Computed values

Compound  Method  Remark  Result
TiSe₂(0001) on top of Nb₂O₅(001)  r2SCAN+rVV10 with HSE06 band edges  this method failed a lab check: a barrier's change between two metals on one substrate  n-type Schottky barrier 0.934 eV; p-type Schottky barrier 3.17 eV
ZrSiS(001)/Rb₂PaF₇(20-1)  r2SCAN+rVV10  this method failed a lab check: work of separation  separation work 0.409 J/m^2
TaSi₂/InGaP₂(001) Schottky contact  r2SCAN  -  interfacial energy 1.38 J/m^2
Ag(111)/CaCl₂(010)  r2SCAN+rVV10  this method failed a lab check: work of separation  separation work 0.379 J/m^2
V₂AlC(0001)/V₂GaC(0001)  r2SCAN+rVV10  -  separation work 6.09 J/m^2; shortest distance across the interface 2.77 Å; CPD -0.00439 eV
InGaO₃(11-20) on CuInS₂(101)  r2SCAN+rVV10 with HSE06 band edges  -  barrier height for holes going from InGaO₃ to CuInS₂ -2.17 eV; barrier height for electrons going from CuInS₂ to InGaO₃ -0.0637 eV
SrTiO₃(100) on AlInN₂(100) [wurtzite (11-20)]  r2SCAN+rVV10 with HSE06 band edges  -  barrier height for holes going from SrTiO₃ to AlInN₂ -1.03 eV; barrier height for electrons going from AlInN₂ to SrTiO₃ -0.209 eV
Al3Ru on amorphous ZrO2  r2SCAN  a learned potential made the glass  metal work function after separation from the dielectric 4.06 eV; W_sep (unrelaxed) 2.26 J/m^2
two-layer TaNi₂Se₃  r2SCAN+rVV10  -  normal stiffness per unit area 64.9 GPa/nm; interfacial shear stiffness 13.9 GPa/nm; vdW gap between facing atomic planes 2.84 Å
W₃Nb on top of a-SiO₂  r2SCAN  a learned potential made the glass  metal gate effective work function 4.18 eV; metal work function after separation from the dielectric 3.88 eV; W_sep (unrelaxed) 2.43 J/m^2
cubic ZrO₂(110) on BaO(100)  r2SCAN+rVV10 with HSE06 band edges  -  barrier height for holes going from ZrO₂ to BaO -0.557 eV; barrier height for electrons going from BaO to ZrO₂ 1.21 eV
Ru(0001)/Os(0001)  r2SCAN+rVV10  -  separation work 6.77 J/m^2; shortest distance across the interface 2.65 Å; CPD -0.375 eV
P42/mnm CoGa3(111) on Fm-3m Cu(111), fit 2  r2SCAN+rVV10  -  separation work 2.61 J/m^2; shortest distance across the interface 2.38 Å; CPD -0.270 eV
InSe(0001) [P-6m2]/GaAs(111)B  r2SCAN+rVV10  -  separation work 0.351 J/m^2; shortest distance across the interface 2.55 Å; interfacial dipole energy -0.544 eV
Fm-3m Ir(110) on I4/mmm Sr2TiO4(001), fit 2  r2SCAN+rVV10  this method failed a lab check: work of separation  separation work 1.92 J/m^2
KAuO₂(011)/hexagonal Si₃N₄(11-20)  r2SCAN+rVV10  -  separation work 1.68 J/m^2; shortest distance across the interface 1.69 Å; interfacial dipole energy -2.20 eV